Calculated properties

Compound & Symmetry & Functional & Theoretical E_gap [eV] \\
\hline
MnCo6P4 & P-6m2 & r2SCAN meta-GGA & 0.00 \\